Q: What does r2SCAN molecular dynamics give for one impact of a neutral 50 eV Ar atom on F-passivated 2×1 Si(100) surface with each dimer atom capped by a single F (normal incidence aimed 1.28 Å from F and 1.26 Å from Si, the first 1.5 Å above the top and the second at the top, slab at 0 K, host's highest atom as depth zero with negative values above it) (remark: one trajectory, not a mean)?
A: The total kinetic energy of the slab atoms after 330 fs is 12.24 eV, the total kinetic energy of the slab atoms after 372 fs is 10.87 eV and the total kinetic energy of the slab atoms after 540 fs is 9.32 eV.

Q: What does r²SCAN give for Os (space group P6$_{3}$/mmc) (sheared along [2$\bar{1}$$\bar{1}$0] on (0001), cell otherwise free to relax)?
A: The minimum phonon frequency over q-points commensurate with a small supercell at a shear strain of 7% (excluding acoustic modes at Γ, imaginary given as negative) is 1.92 THz.

Q: What does r²SCAN give for Au on Al's site in OsAl (space group Pm-3m) (remark: not checked against measurements)?
A: The Au impurity formation energy, referenced to bulk Au and bulk Al is 3.11 eV.

Q: What does RPBE on rescaled r2SCAN geometries give for an additional B atom in a-Ti$_{60}$Ni$_{40}$ (avg. over cells, w/o ZPE) (remark: not checked against measurements; a site's energy may be too low, if the glass itself settled; a most stable site has a host atom moved to another place, and a lower one may have been missed; a learned potential made the glass)?
A: The per-atom solution energy at the ground-state site, relative to α-rhombohedral boron is -1.24 eV.

Q: What does HSE give for interstitial Rh in beta-Si3N4 (space group P63/m) (charge 0, spin 1/2, about C1 symmetry, nucleus: Si with 4 N at 1.73 to 1.75 Å, 2.72 Å from the atom with the most spin)?
A: The net unpaired spin inside the atomic Voronoi polyhedron is -0.003 electrons and the p-projected spin magnetization within the atom's PAW sphere is -0.002 electrons.

Q: What does HSE06-D3(BJ)//r2SCAN+rVV10 give for the reaction PH3(g) → PH2* + H* (dissociative adsorption; PH2 goes to the Al atom and H to the N atom) at two bonded surface atoms (bare Al and bare N) on clean (11$\bar{2}$0) surface of AlN (1.07 nm² surface cell) (remark: its k-points omit Γ, so the gap may be too wide)?
A: The computed thin-slab E$_{g}$ including surface states prior to reaction is 4.75 eV, the highest occupied level of the slab relative to the vacuum level before the reaction is -6.55 eV, the lowest unoccupied energy level of the starting slab with respect to vacuum is -1.80 eV, the computed thin-slab E$_{g}$ at the TS including surface states is 4.33 eV and the computed energy gap of the thin slab including surface states with the products bound to the surface is 3.50 eV.

Q: What does r2SCAN+rVV10 give for the band of the Si-O stretch of OH bonded to Si (mixed with the motion of the slab's own bonds; bend of OH bonded to Si; the higher in wavenumber of 2 such; 8 modes per cell) at the reacting site before the step O-MoOCl3* + H → O-MoOCl2* + HCl (earlier: MoOCl4 binds at O-H and loses Cl as HCl) on OH-terminated α-cristobalite SiO$_{2}$(101) with 4.9 single Si-OH groups per nm² (1.6 nm² supercell) (remark: not checked against measurements)?
A: The infrared intensity I$_{⊥}$ (per cell, field perpendicular to the surface plane) is 830 km/mol.

Q: What does r2SCAN on HSE06 geometries give for Al on B's site next to a vacancy of N in h-BN (space group P63/mmc) (at the measured lattice, charge 0, spin 1/2, about C2 symmetry, nucleus: B with 3 N at 1.44 Å, 2.47 Å from the atom with the most spin, mean of 2 alike)?
A: The boron-11 quadrupole coupling constant (QCC) is 3.75 MHz and the net unpaired spin inside the atomic Voronoi polyhedron is 0.013 electrons.